According to DFT (r2SCAN), Ga2MgPd2 in C2/c has a reflectivity for light of wavelength 450 nm of 51 %, a reflectivity for light of wavelength 550 nm of 57 %, a reflectivity for light of wavelength 633 nm of 61 % and a reflectivity for light of wavelength 650 nm of 62 %.